TASK run on H interstitial near the interfaces of ZrO₂ on SiO₂ on Si(001), in amorphous ZrO₂, 1.0 Å away from interface 3, the second interface between SiO₂ and ZrO₂, in charge state +1 bonded to 1 O, in charge state -1 to 2 Zr (remark: one site in one model; shallow levels aren't counted; its depth differs with its charge) finished: stable defect charge at EF − EV = 0, with EV that of Si = 1 e, stable charge state with the Fermi level at the conduction band minimum of Si = -1 e
HISS run on near-interface H interstitial in Si₃N₄/Si(001), distance to interface 1 = 0.4 Å, in a-Si₃N₄, CN(N) = 1 at q = +1, CN(Si) = 1 at q = -1 (remark: one site in one model; shallow levels aren't counted; its depth differs with its charge) finished: stable defect charge at EF − EV = 0, with EV that of Si = 1 e, stable charge state with the Fermi level at the conduction band minimum of Si = -1 e